Calculated properties

* amorphous In-Ga-Zn-O (In:Ga:Zn = 2:3:1), Ga atom (bonded to 4 O; 3.71 Å from the defect) at interstitial H (charge -1; as a hydroxyl; nearest metals Ga at 2.4 Å, Zn at 2.6 Å, In at 2.8 Å, Ga at 3.0 Å and Ga at 3.1 Å): HSE06 on r²SCAN geometries (remark: such values missed their lab check; a learned potential made the glass; metals trap two of the electrons, and in HSE06 such forms are almost never as stable as charge +1; includes a lasting rearrangement of the glass) NQCC C_Q for Ga-71 13.9 MHz
* amorphous Ga-Zn mixed oxide with a molar Ga-to-Zn ratio of 2:1, Ga atom (bonded to 5 O; to 4 O without the defect; 3.29 Å from the defect) at an O vacancy (charge +2; the missing O was bonded to 2 Ga and 1 Zn; nearest metals Ga at 1.9 Å, Ga at 2.0 Å, Zn at 2.0 Å, Zn at 3.2 Å and Ga at 3.3 Å): LAK on r²SCAN geometries (remark: such values missed their lab check; a learned potential made the glass; includes a lasting rearrangement of the glass) NQCC C_Q for Ga-71 -10.8 MHz
* amorphous In-Ga oxide (In:Ga = 1:2), Ga atom (bonded to 4 O; 3.88 Å from the defect) (the higher in coupling of 2 such) at an O vacancy holding two H (charge +2; as one H on metal and a hydroxyl; the missing O was bonded to 3 Ga; nearest metals Ga at 2.0 Å, Ga at 2.1 Å, Ga at 2.3 Å, Ga at 2.8 Å and Ga at 3.1 Å): r2SCAN meta-GGA (remark: such values missed their lab check; a learned potential made the glass) NQCC C_Q for Ga-71 11.1 MHz, EFG asymmetry parameter η 0.70
* amorphous Ga-Zn mixed oxide with a molar Ga-to-Zn ratio of 1:1, Ga atom (bonded to 4 O; 3.65 Å from the defect) at an O vacancy (charge +2; the missing O was bonded to 2 Ga and 1 Zn; nearest metals Ga at 1.9 Å, Zn at 2.0 Å, Ga at 2.7 Å, Ga at 3.3 Å and Zn at 3.4 Å): HSE06 on r²SCAN geometries (remark: such values missed their lab check; a learned potential made the glass) NQCC C_Q for Ga-71 -15.7 MHz
* amorphous InGaZnO4 (cooled at 3 K/ps), Ga atom (bonded to 5 O at 1.85 to 2.03 Å) (the lower in coupling of 2 such), defect-free, quenched sample 6: r2SCAN meta-GGA (remark: such values missed their lab check; a learned potential made the glass) NQCC C_Q for Ga-71 -17.2 MHz, EFG asymmetry parameter η 0.64
* Ga2O3 in the amorphous phase, Ga atom (bonded to 4 O; to 5 O without the defect; 2.20 Å from the defect) at an O vacancy holding two H (charge +2; as one H on metal and a hydroxyl; the missing O was bonded to 3 Ga; nearest metals Ga at 1.8 Å, Ga at 1.8 Å, Ga at 2.3 Å, Ga at 2.9 Å and Ga at 3.3 Å): r2SCAN meta-GGA (remark: such values missed their lab check; a learned potential made the glass) NQCC C_Q for Ga-71 14.5 MHz, EFG asymmetry parameter η 0.76
* amorphous In-Ga oxide (In:Ga = 1:5), Ga atom (bonded to 4 O; 3.87 Å from the defect) at an O vacancy (charge 0; the missing O was bonded to 1 In and 2 Ga; nearest metals Ga at 1.4 Å, In at 1.7 Å, Ga at 2.6 Å, Ga at 3.5 Å and Ga at 3.5 Å): LAK on r²SCAN geometries (remark: such values missed their lab check; a learned potential made the glass; includes a lasting rearrangement of the glass) NQCC C_Q for Ga-71 -14.6 MHz
* amorphous Ga-Zn oxide (Ga:Zn = 5:1), Ga atom (bonded to 4 O; 3.43 Å from the defect) at an O vacancy (charge +2; the missing O was bonded to 2 Ga and 2 Zn; nearest metals Ga at 2.2 Å, Ga at 2.4 Å, Zn at 2.5 Å, Zn at 2.8 Å and Ga at 3.4 Å): LAK on r²SCAN geometries (remark: such values missed their lab check; a learned potential made the glass) NQCC C_Q for Ga-71 -18.7 MHz
* amorphous In-Ga-Zn-O (In:Ga:Zn = 3:2:1), Ga atom (bonded to 4 O; 3.99 Å from the defect) at an O vacancy (charge 0; the missing O was bonded to 2 In, 1 Ga and 1 Zn; nearest metals In at 1.7 Å, Ga at 1.8 Å, Zn at 2.2 Å, In at 2.4 Å and In at 3.4 Å): r2SCAN meta-GGA (remark: such values missed their lab check; a learned potential made the glass) NQCC C_Q for Ga-71 11.2 MHz, EFG asymmetry parameter η 0.55
* amorphous In-Ga-Zn-O (In:Ga:Zn = 3:1:1), Ga atom (bonded to 5 O at 1.88 to 2.16 Å), defect-free, quenched sample 5: HSE06 on r²SCAN geometries (remark: such values missed their lab check; a learned potential made the glass) NQCC C_Q for Ga-71 11.4 MHz
* amorphous In-Ga-Zn-O (In:Ga:Zn = 1:1:2), Ga atom (bonded to 5 O; to 4 O without the defect; 3.44 Å from the defect) at an O vacancy (charge +2; the missing O was bonded to 4 Zn; nearest metals Zn at 1.9 Å, Zn at 2.2 Å, Zn at 2.4 Å, Zn at 2.7 Å and Zn at 2.9 Å): r2SCAN meta-GGA (remark: such values missed their lab check; a learned potential made the glass) NQCC C_Q for Ga-71 -15.8 MHz, EFG asymmetry parameter η 0.76
* amorphous In-Ga-Zn-O (In:Ga:Zn = 1:3:6), Ga atom (bonded to 4 O; 3.49 Å from the defect) at an O vacancy (charge +2; the missing O was bonded to 1 Ga and 3 Zn; nearest metals Zn at 2.3 Å, Zn at 2.5 Å, Zn at 2.6 Å, Ga at 2.8 Å and Zn at 3.2 Å): LAK on r²SCAN geometries (remark: such values missed their lab check; a learned potential made the glass; includes a lasting rearrangement of the glass) NQCC C_Q for Ga-71 19.7 MHz
* amorphous In-Ga-Zn oxide (In:Ga:Zn = 2:1:2), Ga atom (bonded to 4 O; 3.56 Å from the defect) at an O vacancy holding one H (charge +1; as H on metal; the missing O was bonded to 1 In, 1 Ga and 1 Zn; nearest metals Ga at 1.9 Å, Zn at 2.2 Å, Zn at 2.7 Å, In at 3.0 Å and Ga at 3.7 Å): HSE06 on r²SCAN geometries (remark: such values missed their lab check; a learned potential made the glass) NQCC C_Q for Ga-71 16.6 MHz
* amorphous In-Ga-Zn-O (In:Ga:Zn = 2:1:1), Ga atom (with a share of the trapped electrons; neighbours O at 1.93, 1.93, 2.00 and 2.27 Å; nearest metal Ga at 2.56 Å; 1.59 Å from the defect) at an O vacancy (charge 0; the missing O was bonded to 1 In, 2 Ga and 1 Zn; nearest metals Ga at 1.6 Å, Ga at 1.6 Å, In at 2.2 Å, Zn at 2.4 Å and In at 3.7 Å): HSE06 on r²SCAN geometries (remark: such values missed their lab check; a learned potential made the glass) NQCC C_Q for Ga-71 19.1 MHz, EFG asymmetry parameter η 0.61
* amorphous In-Ga-Zn oxide (In:Ga:Zn = 1:4:1), Ga atom (bonded to 4 O; 3.34 Å from the defect) at interstitial H (charge -1; as H on metal; nearest metals Ga at 1.7 Å, Zn at 1.9 Å, Zn at 2.6 Å, Ga at 3.1 Å and Ga at 3.3 Å): HSE06 on r²SCAN geometries (remark: such values missed their lab check; a learned potential made the glass; usually not the lowest form at this charge) NQCC C_Q for Ga-71 10.7 MHz
* amorphous Ga-Zn oxide (Ga:Zn = 1:2), Ga atom (bonded to 4 O; 3.93 Å from the defect) at interstitial H (charge -1; as H on metal; nearest metals Ga at 1.7 Å, Zn at 1.7 Å, Ga at 2.6 Å, Zn at 2.9 Å and Zn at 3.3 Å): HSE06 on r²SCAN geometries (remark: such values missed their lab check; a learned potential made the glass; usually not the lowest form at this charge) NQCC C_Q for Ga-71 18.7 MHz